DFT results

crystal	space group	system	theory	remark	result
trigonal Ca1 Mg2 Sb2	P3̄m1	+0.5% strain applied along the [112̄0] axis	DFT-r2SCAN	-	E(ε) − E(0) 0.156 meV per atom; σ (uniaxial, tension positive) 0.366 GPa
MgCd2HgS4	Pm	-1.2% uniaxial strain along [001]	DFT-PBEsol	-	E(ε) − E(0) 0.510 meV per atom; σ (uniaxial, tension positive) -0.553 GPa
AgSnGaF6	P312	-2% biaxial strain in the (11-20) plane	SevenNet-0 (machine-learned potential)	-	E(ε) − E(0) 0.238 meV per atom; mean in-plane stress σ∥ (positive = tensile) -0.215 GPa
Hf2S3Se	Pm	-2.25% biaxial strain in the (100) plane, other dimensions held	r²SCAN+D3(BJ)	-	E(ε) − E(0) 13.13 meV per atom; mean in-plane stress σ∥ (positive = tensile) -4.231 GPa
tetragonal Al2 N3 Sc1	I4̄m2	-1.5% strain applied along the [100] axis	PET-OMat-S (machine-learned potential)	-	E(ε) − E(0) 2.132 meV per atom; σ (uniaxial, tension positive) -3.829 GPa
monoclinic Ag3 As11	Cm	biaxial ε∥ = -1%, (001) plane	DFT-PBEsol	-	E(ε) − E(0) 1.097 meV per atom
wurtzite aluminum nitride	-	uniaxial ε_[0001] = +2%, ε⊥ = 0	DFT-r2SCAN	-	E(ε) − E(0) 4.793 meV per atom; σ (uniaxial, tension positive) 7.718 GPa
monoclinic Al3 As2 Ga1 P1 Sb1	Pm	biaxial ε∥ = -1%, (001) plane	DFT-PBEsol	-	E(ε) − E(0) 2.231 meV per atom; mean in-plane stress σ∥ (positive = tensile) -1.532 GPa
tetragonal Hg3 La2 Sr1	P4/mmm	shear strain of +1.5% between the [100] and [001] directions	PET-MAD-S 1.6 (machine-learned potential)	-	E(ε) − E(0) 0.540 meV per atom; shearing stress 0.348 GPa
tetragonal Ca1 F1 H2 Rb1	P4/mmm	uniaxial ε_[100] = +1.6%, ε⊥ = 0	DFT (LDA)	-	E(ε) − E(0) 0.991 meV per atom; σ (uniaxial, tension positive) 1.189 GPa
monoclinic Ir1 Sn1 Te1	P2₁/c	biaxial ε∥ = -3%, (001) plane	PET-OMat-S (machine-learned potential)	-	E(ε) − E(0) 31.86 meV per atom; mean in-plane stress σ∥ (positive = tensile) -7.566 GPa
orthorhombic Al2 Ga1 P3	Imm2	(001) biaxial strain, ε∥ = +3%, ε⊥ = 0	DFT-r2SCAN	-	E(ε) − E(0) 21.93 meV per atom; mean in-plane stress σ∥ (positive = tensile) 5.441 GPa
cubic Ir2 Pb3 Sn1	Pn3̄m	shear strain of +4.5% between the [001] and [110] directions	DFT-r2SCAN	doubtful	E(ε) − E(0) 1.752 meV per atom
monoclinic Al1 Cu1 S1 Te1	Cc	biaxial ε∥ = +1%, (001) plane	PET-OMAD-S+D3(BJ) (machine-learned potential)	-	E(ε) − E(0) 0.825 meV per atom; mean in-plane stress σ∥ (positive = tensile) 0.630 GPa
Rb3NbSeTe3	R3m	+2.4% biaxial strain in the (0001) plane, other dimensions held	DFT-PBEsol	-	E(ε) − E(0) 3.444 meV per atom; mean in-plane stress σ∥ (positive = tensile) 0.538 GPa
delafossite copper indium oxide	-	-1.5% strain applied along the [112̄0] axis	MACE-MPA-0 (machine-learned potential)	-	E(ε) − E(0) 1.112 meV per atom; σ (uniaxial, tension positive) -1.660 GPa